First-principles data

- A-type lanthanum oxide, C<sub>La</sub>, charge +1, at a 4-fold site of O, 4-fold site of O and a 4-fold site of O, C1 symmetry, local vibrational mode: the highest of 6: r2SCAN (remark: its lab check passed, but had no case like this; the structure may be metastable in r2SCAN) harmonic vibrational wavenumber 1349 cm^-1, harmonic frequency with ¹³C substituted for ¹²C at the defect C atom 1309 cm^-1
- clean Si(001)-(2×1) surface, band of the As-H stretch of AsH2 bonded to Si (the higher in wavenumber of 2 such; one mode per cell) at the reacting site after the step AsH3(g) → AsH2* + H* (at the two atoms of one dimer (bare Si and bare C)), 2.4 nm² supercell: r²SCAN+rVV10 (remark: the product may have lower forms) ω<sub>harm</sub> 2167 cm^-1, anharmonicity-corrected wavenumber (Morse model) 2090 cm^-1, harmonic frequency with H replaced by D 1543 cm^-1
- hydroxylated α-Al<sub>2</sub>O<sub>3</sub>(0001) slab bearing 15.3 bridging OH per square nanometer of surface, band of the C-C stretch of CH2 bonded to C and Ru (mixed with the umbrella of CH3 bonded to C; scissor of CH2 bonded to C and Ru; the higher in wavenumber of 2 such; one mode per cell) at the reacting site after the step Ru(dmbd)(CO)3 → Ru(dmbd)(CO)2* + CO (dmbd = 2,3-dimethylbutadiene), 1.4 nm² supercell: rev-vdW-DF2 (remark: such values missed their lab check in r2SCAN+rVV10; the product may have lower forms) ω<sub>harm</sub> 1313 cm^-1
- zinc-blende gallium arsenide (F-43m), As<sub>Ga</sub>–S<sub>As</sub> center, charge +1, C3v symmetry, local vibrational mode: the only one, 2-fold degenerate: r2SCAN harmonic vibrational wavenumber 319 cm^-1, harmonic frequency calculated in the 64-atom host supercell with one k-point 314 cm^-1, harmonic frequency with ³⁴S substituted for the defect's ³²S 312 cm^-1
- OH-terminated α-cristobalite SiO<sub>2</sub>(101) with 4.9 single Si-OH groups per nm², band of the Si-O stretch of OH bonded to Hf and Si (one mode per cell) at the reacting site after the step Hf-O-H* + AlMe3 → Hf-O-AlMe2* + CH4 (earlier: HfCl4 binds at O-H and loses Cl as HCl, then H2O replaces the grafted group's Cl with OH, releasing HCl (three times)), 1.6 nm² supercell: PBEsol (remark: such values missed their lab check in r2SCAN+rVV10; the product may have lower forms) ω<sub>harm</sub> 804 cm^-1
- otherwise H-terminated 3C-SiC(001)-(2×1), band of the Si-H stretch of SiH bonded to two C and Si (one mode per cell) beside the reacting site before the step C2H2(g) → C2H2* (at the two atoms of one dimer (bare Si and bare Si)), 1.5 nm² supercell: r²SCAN+rVV10 ω<sub>harm</sub> 2214 cm^-1, anharmonicity-corrected wavenumber (Morse model) 2135 cm^-1, harmonic frequency with H replaced by D 1592 cm^-1
- c-boron nitride, Mg<sub>B</sub>–H<sub>i</sub> center, charge -2, Cs symmetry, local vibrational mode: the 3rd highest of 3, a bend or wag of H across its bond to B: RPBE at r²SCAN's lattice harmonic vibrational wavenumber 1740 cm^-1
- diamond (carbon), Be<sub>C</sub>–H<sub>i</sub> center, charge 0, Cs symmetry, local vibrational mode: the 2nd highest of 3: PBEsol at r²SCAN's lattice (remark: may depend on the cell's size and k-points) harmonic vibrational wavenumber 2079 cm^-1
- otherwise clean Si0.25Ge0.75(001)-2×1, band of the bend of SiH bonded to two Ge and Si (the lower in wavenumber of 2 such; one mode per cell) at the reacting site before the step H* + H* → H2(g) (at neighbouring atoms of two dimers in one row (Si-H and Si-H)), 2.5 nm² supercell: r²SCAN+rVV10 ω<sub>harm</sub> 571 cm^-1, harmonic frequency with H replaced by D 422 cm^-1
- HfO<sub>2</sub>(-111) (monoclinic, clean surface), band of the rock of CH3 bonded to Si (the 2nd highest in wavenumber of 3 such; one mode per cell) at the reacting site after the step SiMe2(NMe2)2 → SiMe2(NMe2)* + NMe2*, 1.3 nm² supercell: PBEsol (remark: such values missed their lab check in r2SCAN+rVV10; the product may have lower forms) ω<sub>harm</sub> 710 cm^-1
- amorphous InGaZnO<sub>4</sub> with 6.9 OH/nm², band of the torsion of CH3 bonded to C (2 modes per cell) at the reacting site before the step O-SiH2(NHtBu)* + H2O → O-SiH2(OH)* + tBuNH2 (earlier: SiH2(NHtBu)2 binds at O-H and loses NHtBu as tBuNH2), 1.2 nm² supercell: rev-vdW-DF2 (remark: such values missed their lab check in r2SCAN+rVV10; one small patch, and a learned potential made the glass) intensity-weighted centroid of the harmonic frequencies 284 cm^-1
- Ir(111) (clean), band of the antisymmetric C-H stretch of CH3 bonded to Ir (2 modes per cell) at the reacting site before the step Me* + H* → CH4 (earlier: CH4 dissociates at a bond to H), 1.0 nm² supercell: PBEsol (remark: such values missed their lab check in r2SCAN+rVV10) intensity-weighted centroid of the harmonic frequencies 3043 cm^-1